Computed values

r²SCAN+rVV10 gives a wurtzite-phase AlN(0001) layer between two silver (001) contacts held at the same potential (8 cation planes thick, fcc Ag strained to fit the film, abrupt single-domain model, planes counted from the interface that the polarization points away from) (remark: not checked against measurements; the electrode is strained by up to 7.0%; an electrode reconstructed) a polar cation–anion off-centring along the film normal in cation layer 1 of 0.53 angstrom, a polar cation–anion off-centring along the film normal in cation layer 2 of 0.56 angstrom, a polar cation–anion off-centring along the film normal in cation layer 3 of 0.56 angstrom, a polar cation–anion off-centring along the film normal in cation layer 4 of 0.56 angstrom, a polar cation–anion off-centring along the film normal in cation layer 5 of 0.56 angstrom and a polar cation–anion off-centring along the film normal in cation layer 6 of 0.56 angstrom.

r²SCAN+rVV10 gives a metal-ferroelectric-metal stack of (001)-oriented P4mm PbTiO3 and Ir(001) electrodes at zero bias (16 cation planes thick, ending in TiO2 below and PbO above, fcc Ir strained to fit the film, abrupt single-domain model, polarized toward the top interface, planes counted from the interface that the polarization points away from) (remark: not checked against measurements) a polar cation–anion off-centring along the film normal in cation layer 1 of 0.32 angstrom, a polar cation–anion off-centring along the film normal in cation layer 2 of 0.51 angstrom, a polar cation–anion off-centring along the film normal in cation layer 3 of 0.36 angstrom, a polar cation–anion off-centring along the film normal in cation layer 4 of 0.51 angstrom, a polar cation–anion off-centring along the film normal in cation layer 5 of 0.36 angstrom and a polar cation–anion off-centring along the film normal in cation layer 6 of 0.51 angstrom.